Computed values

r2SCAN+rVV10 run on InTlCs2I4 (P2/m) finished: field gradient Vzz (Tl) = 2.36 ×10²¹ V/m², field gradient's asymmetry (Tl) = 0.02, field gradient Vzz (In) = 0.87 ×10²¹ V/m², field gradient's asymmetry (In) = 0.03, quadrupole coupling size (In) = 16.3 MHz, highest NQR line (In) = 2.71 MHz
r²SCAN run on Pd3Sb2Se2 (C2/m) finished: volume = 21.2 Å³ per atom